Calculations on Hg5S2Te3 (I-4m2) (+3.38% shear strain between [001] and [110]) with Stillinger-Weber (force field) yield an energy relative to the unstrained cell of 2.238 meV/atom and a shear stress of 0.710 GPa.
Calculations on Ca4Se3 (R-3m) (+1.5% biaxial strain in the (11-20) plane) with PET-OMAD-S (machine-learned potential) yield an energy relative to the unstrained cell of 2.880 meV/atom and a mean in-plane stress, positive in tension of 1.128 GPa.
With SevenNet-0 (machine-learned potential), we obtain for Sn5Pb3Si2 (Imm2) (-1.5% biaxial strain in the (010) plane) (remark: doubtful: it relaxed to a cell whose proportions differ from the given one's by over 8%) an energy relative to the unstrained cell of 2.085 meV/atom and a mean in-plane stress, positive in tension of -0.634 GPa.
Calculations on Cu4Cd2SnSiS2Se6 (Cm) (+2% uniaxial strain along [001]) with SevenNet-l3i5 (machine-learned potential) yield an energy relative to the unstrained cell of 1.472 meV/atom and a uniaxial stress, positive in tension of 1.015 GPa.
Calculations on BaIn2O4 (R-3m) (+5.4% shear strain between [1-100] and [11-20]) with PET-OMAD-S+D3(BJ) (machine-learned potential) yield an energy relative to the unstrained cell of 2.365 meV/atom and a shear stress of 0.862 GPa.
With vdW-DF3-opt2, we obtain for PbRhSc<sub>3</sub>Y<sub>3</sub>Si (P-6, No. 174) (-2.4% biaxial strain in the (0001) plane) an energy relative to the unstrained cell of 9.015 meV/atom and a mean in-plane stress, positive in tension of -2.436 GPa.
Calculations on Ta11NbCr4 (Pm-3m) (+2% uniaxial strain along [111]) with PET-OMat-S (machine-learned potential) yield an energy relative to the unstrained cell of 1.513 meV/atom and a uniaxial stress, positive in tension of 1.466 GPa.
With r²SCAN, we obtain for RhV (Cmmm, No. 65) (-2.25% uniaxial strain along [010], other dimensions held) (remark: doubtful) an energy relative to the unstrained cell of 8.827 meV/atom.